Calculated properties

With harmonic transition-state theory on RPBE//rev-vdW-DF2, we obtain for loss of one H atom from adsorbed CH3NC(CH3)NCH2 to the surface, forming CH3NC(CH3)NCH* and H*, on Al-terminated RuAl(100) a log10 of the forward rate coefficient in s⁻¹ at 200 °C of -1.1, a log10 of the forward rate coefficient in s⁻¹ at 300 °C of 1.5, a log10 of the forward rate coefficient in s⁻¹ at 400 °C of 3.3, a 300 °C reverse rate constant per site at unit coverages, log10(k/s⁻¹) of 9.8 and a log10 of the reaction probability per incident gas molecule at 300 °C of 0.0.
Calculations on loss of one H atom from adsorbed CH3NH2 to the surface, forming CH3NH* and H*, on Si-terminated CoSi2(111) with harmonic transition-state theory on rev-vdW-DF2 (remark: this method missed its lab check on barriers) yield a log10 of the forward rate coefficient in s⁻¹ at 200 °C of 5.2, a log10 of the forward rate coefficient in s⁻¹ at 300 °C of 6.5, a log10 of the forward rate coefficient in s⁻¹ at 400 °C of 7.5, a 300 °C reverse rate constant per site at unit coverages, log10(k/s⁻¹) of 4.2 and a log10 of the reaction probability per incident gas molecule at 300 °C of -0.7.
Calculations on the reaction acac* + HI* → Hacac* + I* on Rh(111) (Hacac: acetylacetone (enol), acac: acetylacetonate) with harmonic transition-state theory on rev-vdW-DF2 (remark: this method missed its lab check on barriers; no saddle, as the path falls straight to the products) yield a lg(kf/s⁻¹) at 200 °C, site-normalised, unit coverages of 13.0, a lg(kf/s⁻¹) at 300 °C, site-normalised, unit coverages of 13.1, a lg(kf/s⁻¹) at 400 °C, site-normalised, unit coverages of 12.9 and a 300 °C reverse rate constant per site at unit coverages, log10(k/s⁻¹) of -1.0.
Calculations on the BH3* + F* → BH2* + HF* step on the (110) surface of W with harmonic transition-state theory on rev-vdW-DF2 (remark: this method missed its lab check on barriers) yield a lg(kf/s⁻¹) at 200 °C, site-normalised, unit coverages of -4.4, a lg(kf/s⁻¹) at 300 °C, site-normalised, unit coverages of -1.4, a lg(kf/s⁻¹) at 400 °C, site-normalised, unit coverages of 0.8 and a 300 °C reverse rate constant per site at unit coverages, log10(k/s⁻¹) of 8.8.
Calculations on decomposition of adsorbed CCHCHCCCO to adsorbed CCHCHCC and adsorbed CO on the Ir(211) surface with harmonic transition-state theory on RPBE//rev-vdW-DF2 yield a log10 of the forward rate coefficient in s⁻¹ at 200 °C of 13.0, a log10 of the forward rate coefficient in s⁻¹ at 300 °C of 13.1, a log10 of the forward rate coefficient in s⁻¹ at 400 °C of 13.1 and a 300 °C reverse rate constant per site at unit coverages, log10(k/s⁻¹) of -3.1.
Calculations on CH3CH(CH3)OH* → CH3CH(CH2)OH* + H* on Ni(111) with harmonic transition-state theory on rev-vdW-DF2 (remark: this method missed its lab check on barriers) yield a log10 of the forward rate coefficient in s⁻¹ at 200 °C of 4.9, a log10 of the forward rate coefficient in s⁻¹ at 300 °C of 6.1, a log10 of the forward rate coefficient in s⁻¹ at 400 °C of 7.0, a 300 °C reverse rate constant per site at unit coverages, log10(k/s⁻¹) of 7.3 and a log10 of the reaction probability per incident gas molecule at 300 °C of -4.6.
Calculations on the surface reaction CuI(ads) + B(ads) → Cu(ads) + BI(ads) on Cu(111) with harmonic transition-state theory on optB88-vdW//rev-vdW-DF2 (remark: the same calculation in rev-vdW-DF2 missed its lab check on barriers; the saddle is only one stage's, and another may be higher; a lower minimum lies just before the saddle; DFT didn't follow the whole path) yield a lg(kf/s⁻¹) at 200 °C, site-normalised, unit coverages of 13.0, a lg(kf/s⁻¹) at 300 °C, site-normalised, unit coverages of 13.1 and a lg(kf/s⁻¹) at 400 °C, site-normalised, unit coverages of 13.1.
Calculations on the splitting of surface-bound MoO2Cl2 into adsorbed MoOCl2 and one oxygen adatom on the silicon-terminated (112) face of tetragonal MoSi2 precovered with 8.1 chlorine atoms per square nanometer (cell cross-section 1.24 nm^2) with harmonic transition-state theory on optB88-vdW//rev-vdW-DF2 (remark: the same calculation in rev-vdW-DF2 missed its lab check on clean surfaces' barriers; the surface itself rearranges; the layer rearranges into a higher form than its reference, and a lower one may exist; it may split as it lands; the layer has a lower arrangement that the search missed; may include a further rebuilding of the surface; may be too fast, as any rise to the separated fragments isn't counted) yield a log10 of the forward rate coefficient in s⁻¹ at 200 °C of 9.1, a log10 of the forward rate coefficient in s⁻¹ at 300 °C of 9.8 and a log10 of the forward rate coefficient in s⁻¹ at 400 °C of 10.3.